Calculations on W₂Se₃Te in Pmn2₁ with PET-OMat-S (machine-learned potential) (remark: doubtful: it includes the strain energy of another functional's geometry) yield a heat of formation of -0.39 eV atom⁻¹. With DFT (PBE), we obtain for HfS₂O₆ in Pa3̄ a volume per atom of 16.7 Å³/atom. Calculations on ZrHfO₄ in P4/mmm with DFT (PBEsol) (remark: doubtful) yield an effective mass of electrons of 0.83 m₀. Calculations on Li₂FeTe₂ in P4̄m2 (+1% biaxial strain in the (001) plane) with DFT (PBE) (remark: not the ground state) yield a relative change in the (001) interplanar spacing of -0.902 %. With DFT-LDA, we obtain for FeNi₂ in Cmmm (remark: doubtful: it includes the strain energy of another functional's geometry) a relative energy E_rel (reference: I4/mmm ordering) of -20.28 meV per atom. Calculations on TiO₂ in Fd3̄m (-2.4% biaxial strain in the (001) plane) with DFT (PBE) (remark: doubtful) yield a hole eff. mass (directional harmonic avg.) of 1.293 m₀. Experiment gives unstrained TiO2 (anatase, I41/amd) a hole mass of 0.8 m_e. Calculations on Cd₂SeTe in P4/mmm (at 1.5 GPa) with DFT-LDA yield a bulk modulus of 75 GPa. Calculations on CoNiGeSi in P2₁ with DFT (PBE) yield a shortest bond length from Co to its first coordination sphere of 2.312 Å and a maximum distance from Co to its first-shell neighbors of 2.887 Å. With DFT (PBEsol), we obtain for ThCr2Si2-type LaCo₂P₂ in I4/mmm a magnetization M of 0.17 μ_B/atom. In the lab, it shows a saturation moment per atom of 0.16 μB. With HSE06@PBE, we obtain for AlGaAs₂ in P4̄m2 (-1.6% biaxial strain in the (001) plane) a computed direct band gap of 1.991 eV. Calculations on TiTaAl₆ in Cmmm with r2SCAN meta-GGA (remark: doubtful: it includes the strain energy of another functional's geometry) yield a heat of formation of -0.41 eV atom⁻¹. With DFT (PBE), we obtain for In₂AlP₂As in P3m1 a volume per atom of 25.4 Å³/atom. With r2SCAN meta-GGA, we obtain for ThOs₂B₂ in Fddd (+0.5% biaxial strain in the (010) plane) a lowest zone-centre optic mode frequency (negative when imaginary) of 60.17 cm⁻¹. With PBE0@PBE, we obtain for a sheet of WSe₂ (on the lattice of WS2) an ionization potential of 5.56 eV. Calculations on YCl₃ in R3̄ (at 1 GPa) with rSCAN yield an effective mass of electrons of 1.54 m₀. Calculations on LaYAl₂O₆ in Imm2 with HSE06@PBE yield a computed direct band gap of 6.087 eV. Calculations on HfTi₃O₈ in Cmmm (-1.5% uniaxial strain along [010]) with DFT-LDA yield a computed direct band gap of 2.052 eV. Calculations on Ta2NbAl6 in C222 with BLYP yield a computed energy band gap of 0.00 eV. With r2SCAN meta-GGA, we obtain for HfSiO4 in P-421m (on the lattice of HfTiO4) a computed direct band gap of 3.490 eV. With DFT (PBE), we obtain for WMoN₂ in P3m1 a heat of formation of -0.11 eV atom⁻¹. Calculations on a sheet of SnCuO₂ (+1.2% uniaxial strain in its plane, at right angles to a shortest lattice vector) with PBE+D3(BJ) (remark: doubtful) yield a density of electronic states g(E) within roughly 0.2 eV on either side of the Fermi level of 0.238 states/eV per atom and a strain energy of 0.983 meV per atom. Calculations on BaAl₂SnO₆ in R32 with DFT (PBE) yield an effective mass of electrons of 0.20 m₀. With DFT-LDA, we obtain for LaSc2S4I in P4/mmm (-3% uniaxial strain along [100]) a volume per atom of 28.9 Å³/atom. Calculations on FePdPtNi in Pmmm with revPBE yield a magnetization M of 1.17 μ_B/atom.